Computed values

[r2SCAN+rVV10] uncovered (110) face of tungsten, gain peak (mostly the C-H stretch of CH3 bonded to N; the lower in wavenumber of 2 such) in the infrared difference spectrum (after less before, reacting groups only, field normal to the surface, 20 cm-1 line width) of the step SiMe3(NMe2) → SiMe3* + NMe2*, cell area 1.1 nm² (remark: not checked against measurements; the product may have lower forms): IR intensity increase ΔI per cell, as one line of the same peak height = 3.6 km/mol